DFT results

Q: What does r²SCAN give for ordered CaHf₀.₅Zr₀.₅S₃ (P2₁/c, monoclinic)?
A: The formation energy from the elements is -2.04 eV/atom.

Q: What does r²SCAN give for YGaPb₈ (Cmmm, orthorhombic)?
A: The crystallographic density D_x is 10.31 g/cm³, the energy above the lowest-energy combination of other phases is 96 meV/atom, the atomisation energy per atom is 3.05 eV/atom and the N(E_F) is 0.57 per eV per atom.

Q: What does r²SCAN give for ScRu2Sb (Fm-3m)?
A: The formation energy from the elements is -0.66 eV/atom.

Task: estimate the r2SCAN's bands fitted to HSE06's (with spin-orbit coupling) result for TlCuHfTe₃ (Pnma, orthorhombic).
Answer: band gap used in the calculation (HSE06 with spin-orbit coupling) 0.51 eV